DFT results

DFT-PBEsol predicts that trigonal Mg2CdZnO4 [P3m1, trigonal] has an average electron effective mass of 0.23 m_e.

PET-OMAD-S+D3(BJ) (machine-learned potential) gives AgTaCl6 [R-3] (+1.5% biaxial strain in the (0001) plane) a strain energy of 1.457 meV atom⁻¹ and a half-trace of the in-plane stress tensor (compression negative) of 0.646 GPa.

DFT-PBEsol gives monoclinic ordered Mg0.5Hg0.5S [C2/m, monoclinic] a volume of 21.6 Å³ per atom.

WC predicts that Ce2N2S [P-3m1] has an average electron effective mass of 2.87 m_e.

rMS-RPBEl predicts that LiAgCu [P3m1] has an enthalpy of formation of 0.02 eV atom⁻¹.

DFT-HSE06 predicts that monoclinic ordered Ta0.5Nb0.5Mo [C2/m, monoclinic] has a density of states N(E) averaged over approximately EF ± 0.2 eV of 0.606 states/eV per atom and a Fermi-surface average of vF of 7.245 10⁵ m/s.

DFT-PBEsol predicts that trigonal RbNaTeCl6 [P312, trigonal] has a volume of 32.9 Å³ per atom.

r²SCAN+rVV10 predicts that Hg2Ga2S3Se [Cm] (on the lattice of In2Ga2S3Se) has a density of states N(E) averaged over approximately EF ± 0.2 eV of 0.415 states/eV per atom.

mBEEF gives cubic FePdNi4 [F-43m, cubic] (remark: doubtful) a total magnetic moment per atom of 0.99 Bohr magnetons per atom.

HISS predicts that tetragonal Ag2CoSnS4 [I-42m, tetragonal] ((100) in-plane biaxial strain of -0.8%) has a computed band gap of 2.19 eV.

PBEsol+SOC predicts that trigonal Na2NiO2 [P-3m1, trigonal] has a maximum local spin moment of 0.983 Bohr magnetons and a largest orbital moment magnitude on any atom of 0.083 Bohr magnetons.

PBE0 gives tetragonal GaAl2P3 [I-4m2, tetragonal] (under 2 GPa pressure) a computed band gap of 2.87 eV.

DFT-PBEsol predicts that tetragonal Rb2HfIBr5 [I4mm, tetragonal] has an enthalpy of formation of -1.71 eV atom⁻¹.

LAK gives RbCdYBr5Cl [P1] (remark: doubtful: it includes the strain energy of another functional's geometry) an enthalpy of formation of -1.99 eV atom⁻¹.

r²SCAN+D3(BJ) predicts that β-As2Te3 [R-3m] has a lowest optical-branch frequency at the BZ center (negative for an imaginary mode) of 16.68 1/cm.

DFT-HSE06 gives orthorhombic Ag2ZnGeS2Te2 [Fmm2, orthorhombic] (remark: doubtful: the gap is so narrow that the bands may be inverted) a mh* (harmonic average over directions) of 0.463 m_e.

PET-OMat-S+D3(BJ) (machine-learned potential) predicts that triclinic AlPS3Se [P1, triclinic] ((001) in-plane biaxial strain of -0.8%) has a strain energy of 0.135 meV atom⁻¹ and a half-trace of the in-plane stress tensor (compression negative) of -0.119 GPa.

WC gives orthorhombic RbKAuAs [Amm2, orthorhombic] (remark: doubtful) a mh* (harmonic average over directions) of 1.390 m_e.

DFT-PBEsol predicts that orthorhombic HfTi2SiO8 [Imm2, orthorhombic] (remark: without LO-TO splitting) has a highest-frequency Γ mode without LO–TO splitting of 837 1/cm.

PET-OMat-S+D3(BJ) (machine-learned potential) predicts that rhombohedral Hf3SeS5 [R3, rhombohedral] has a Voigt–Reuss–Hill shear modulus of 25.64 GPa, a Hill Young's modulus EH of 62.70 GPa, a single-crystal elastic constant C11 of 138.4 GPa, a single-crystal elastic constant C12 of 32.67 GPa, a single-crystal elastic constant C13 of 7.48 GPa and a single-crystal elastic constant C33 of 38.57 GPa.

DFT (LDA) gives MgRhPdGa [F-43m] a volume of 13.8 Å³ per atom.

MS2 predicts that tetragonal Ca3W2N6 [I4/mmm, tetragonal] ((001) in-plane biaxial strain of -1.2%) has a density of states N(E) averaged over approximately EF ± 0.4 eV of 0.093 states/eV per atom.

DFT-PBEsol predicts that YCoF6 [R-3] (on the lattice of InCoF6) has a density of states N(E) averaged over approximately EF ± 0.2 eV of 0.835 states/eV per atom, a degree of spin polarisation around EF of -100 % and a maximum local spin moment of 3.092 Bohr magnetons.

SCAN predicts that tetragonal TiAl4 [I4/mmm, tetragonal] has a density of states N(E) averaged over approximately EF ± 0.2 eV of 0.465 states/eV per atom.

DFT-r2SCAN predicts that monoclinic K3GeSe3 [C2/m, monoclinic] (remark: without LO-TO splitting) has a highest-frequency Γ mode without LO–TO splitting of 296 1/cm.

DFT-PBEsol gives AgGaCl3Br [P1] (+2% uniaxial strain along [100]) a strain energy of 0.185 meV atom⁻¹ and an applied uniaxial stress (σ > 0 for tension) of 0.096 GPa.

DFT-PBEsol gives monoclinic PbCdSn2Te4 [C2/m, monoclinic] (remark: without LO-TO splitting) a highest-frequency Γ mode without LO–TO splitting of 116 1/cm.

DFT-r2SCAN predicts that Zr4Ta4HgAu3 [I4mm] has an enthalpy of formation of -0.28 eV atom⁻¹.

optB88-vdW gives tetragonal Ag2AlBS4 [I-4, tetragonal] an enthalpy of formation of -0.70 eV atom⁻¹.

DFT-PBEsol gives BaCuAs [P63/mmc] a compression modulus of 60 GPa.

MACE-MPA-0 (machine-learned potential) predicts that W2AlNi [Pmm2] has a lowest optical-branch frequency at the BZ center (negative for an imaginary mode) of -49.11 1/cm.

optB88-vdW gives monoclinic Hf2TiSnS4Se4 [C2/m, monoclinic] (remark: doubtful: it includes the strain energy of another functional's geometry) an enthalpy of formation of -1.18 eV atom⁻¹.